Calculated properties

Calculations on TaSi₂C₃ (space group #156) with SevenNet-l3i5 (machine-learned potential) yield a c44 of 48.69 GPa.

With MACE-MPA-0 (machine-learned potential), we obtain for Mn₅Fe₃ (space group #139) a c44 of 141.1 GPa, a Poisson's ratio (Voigt–Reuss–Hill average) of 0.254, a longitudinal acoustic velocity (polycrystalline average) of 5.692 km s⁻¹, a v_t (polycrystal) of 3.270 km s⁻¹ and a θ_D^el of 489.5 K.

Calculations on CoNi₂Cu (space group #156) with MACE-MPA-0 (machine-learned potential) yield a c44 of 56.94 GPa, a Poisson's ratio (Voigt–Reuss–Hill average) of 0.314, a longitudinal acoustic velocity (polycrystalline average) of 5.576 km s⁻¹, a v_t (polycrystal) of 2.901 km s⁻¹ and a θ_D^el of 432.9 K.

Calculations on YNbSi₄ (space group #139) with MACE-MPA-0 (machine-learned potential) yield a c44 of 73.91 GPa.

With GGA-PBEsol, we obtain for ordered In₀.₅Ga₀.₅N (space group #123) (same cell size and shape as InScN₂) a c44 of 131.5 GPa.

Calculations on EuZrS₂F₂ (space group #99) with SevenNet-0 (machine-learned potential) yield a c44 of 44.78 GPa.

With GGA-PBE, we obtain for CsCl-type ScAl a c44 of 88.20 GPa, an orientationally averaged unscreened plasma frequency of 3.507 eV, an orientation-averaged ρλ product of 19.91 10⁻¹⁶ Ω m² and a Poisson's ratio (Voigt–Reuss–Hill average) of 0.273.

With PET-OMat-S (machine-learned potential), we obtain for TlAg₂PS₄ (space group #121) a c44 of 7.91 GPa, a Poisson's ratio (Voigt–Reuss–Hill average) of 0.387, a longitudinal acoustic velocity (polycrystalline average) of 3.092 km s⁻¹, a v_t (polycrystal) of 1.330 km s⁻¹ and a θ_D^el of 156.2 K.

With MACE-MPA-0 (machine-learned potential), we obtain for HfSiC₂ (space group #186) (remark: doubtful: it relaxed to a cell whose proportions differ from the given one's by over 8%) a c44 of 45.46 GPa.

With PET-MAD-S 1.6 (machine-learned potential), we obtain for InScAl4N6 (space group P3m1) a c44 of 68.38 GPa.

With GGA-PBEsol, we obtain for ordered InP₀.₅As₀.₅ (space group #115) a c44 of 38.95 GPa, a Poisson's ratio (Voigt–Reuss–Hill average) of 0.293, a Vickers hardness (empirical model) of 4.450 GPa, a longitudinal acoustic velocity (polycrystalline average) of 4.389 km s⁻¹, a v_t (polycrystal) of 2.375 km s⁻¹ and a θ_D^el of 264.1 K.

Calculations on In₂AlAs₃ (space group #156) with GGA-PBE yield a c44 of 25.47 GPa, a Poisson's ratio (Voigt–Reuss–Hill average) of 0.272, a Vickers hardness (empirical model) of 4.334 GPa, a longitudinal acoustic velocity (polycrystalline average) of 4.345 km s⁻¹, a v_t (polycrystal) of 2.433 km s⁻¹ and a θ_D^el of 267.2 K.

With GGA-PBE, we obtain for CaF2-type PtGa₂ a c44 of 27.28 GPa, a Poisson's ratio (Voigt–Reuss–Hill average) of 0.407, a longitudinal acoustic velocity (polycrystalline average) of 3.679 km s⁻¹, a v_t (polycrystal) of 1.455 km s⁻¹ and a θ_D^el of 187.0 K.

With PET-OMAD-S (machine-learned potential), we obtain for Nb₂TaRu₃ (space group #123) a c44 of 56.49 GPa, a Poisson's ratio (Voigt–Reuss–Hill average) of 0.383, a longitudinal acoustic velocity (polycrystalline average) of 5.176 km s⁻¹, a v_t (polycrystal) of 2.253 km s⁻¹ and a θ_D^el of 303.9 K.

With MACE-MPA-0 (machine-learned potential), we obtain for MgBe₂As₂ (space group #164) a c44 of 23.32 GPa, a Poisson's ratio (Voigt–Reuss–Hill average) of 0.296, a longitudinal acoustic velocity (polycrystalline average) of 5.804 km s⁻¹, a v_t (polycrystal) of 3.125 km s⁻¹ and a θ_D^el of 410.0 K.

With SevenNet-0 (machine-learned potential), we obtain for ordered Sn₀.₅Ge₀.₅C₄ (space group #160) a c44 of 95.65 GPa, a Poisson's ratio (Voigt–Reuss–Hill average) of 0.264, a longitudinal acoustic velocity (polycrystalline average) of 8.833 km s⁻¹, a v_t (polycrystal) of 4.999 km s⁻¹ and a θ_D^el of 825.9 K.